DFT results

compound	system	method	remark	result
bare Mo(110) surface	MoO2Cl2 adsorbed on a full inhibitor layer of acetic acid (bound by AcOH → C2H3O* + O* + ½ H2; 3.9 per nm²), 1.54 nm² cell, gas at 10 Pa	transition-state theory on r2SCAN+rVV10	not checked against measurements; with estimated vibrations	log10 of the equilibrium fractional coverage by the intact molecule, ignoring reactions (400 °C) 0.0
bare Ru(0001) surface	bis(ethylcyclopentadienyl)ruthenium adsorbed on a full inhibitor layer of thiophene (bound by thiophene → C4H4S*; 2.5 per nm²), 1.57 nm² cell, gas at 10 Pa	transition-state theory on optB88-vdW//r2SCAN+rVV10	not checked against measurements; with estimated vibrations	log10 of the equilibrium fractional coverage by the intact molecule, ignoring reactions (250 °C) -4.2
amorphous MoO<sub>3</sub>, OH coverage 4.1 nm⁻² (native MoOx model)	MoO2Cl2 adsorbed on a full inhibitor layer of butylphosphonic acid (bound by BuPO3H2 + OH* → PC4H10O3* + H2O; 3.4 per nm²), less one molecule per cell,, 1.46 nm² cell, gas at 10 Pa	transition-state theory on HSE06-D3(BJ)//r2SCAN+rVV10	not checked against measurements; one patch of a glass that a learned potential made; the reference layer relaxed to a lower form; with estimated vibrations	log10 of the equilibrium fractional coverage by the intact molecule, ignoring reactions (400 °C) -8.0
amorphous TiO<sub>2</sub> with 4.1×10¹⁴ OH/cm²	H2O adsorbed on a full inhibitor layer of butylphosphonic acid (bound by BuPO3H2 + OH* → PC4H10O3* + H2O; 3.4 per nm²), 1.46 nm² cell, gas at 10 Pa	transition-state theory on ωB97M-V//r2SCAN+rVV10	r2SCAN+rVV10 missed its lab check on layers' densities and losses; one patch of a glass that a learned potential made	log10 of the equilibrium fractional coverage by the intact molecule, ignoring reactions (250 °C) -6.5